| Crystal | Space group | System | measured | Theory | Remark | Result |
|---|---|---|---|---|---|---|
| Nb₄AlB | P4/mcc, tetragonal | - | - | rSCAN | - | DOS near EF (about ±0.4 eV) 0.544 states/eV per atom |
| ordered Sc₂CS₀.₅Se₀.₅(112̄0) slab | P6̄m2, hexagonal | 5.2-Å-thick slab | - | GGA-PBEsol | - | EA 3.59 eV |
| YScGe₂(010) slab | Pmc2₁, orthorhombic | 5.6-Å-thick slab | - | r²SCAN+D3(BJ)-ATM | - | vacuum work function 3.36 eV |
| Al | Fm-3m | (001) surface, 6.0 Å film | Al (Fm-3m): mean surface energy 1.14 J/m² (in ultra high vacuum or helium) | GGA-PBEsol | - | E_surf 1.14 J m-2 |
| ordered Hf₀.₁₂₅Ti₀.₈₇₅N | C2/m, monoclinic | vanadium replacing Ti (site 4 of 4), 1-in-21 replacement | - | r²SCAN | - | DOS near EF (about ±0.4 eV) 0.424 states/eV per atom |
| Sr₂MgAg(110) slab | P4/mmm, tetragonal | 8.3-Å-thick slab | - | mBEEF | doubtful: it includes the strain energy of another functional's geometry | E_surf 0.45 J m-2 |
| IrZn₂Ge | - | (0001)-oriented film, ~8 Å thick, indexed on the ordered crystal's axes | - | r²SCAN | - | vacuum work function 3.90 eV |
| SnTe₃(100) slab | P4/nmm, tetragonal | 8.8-Å-thick slab | - | r²SCAN+SOC | doubtful | DOS near EF (about ±0.2 eV) 0.342 states/eV per atom |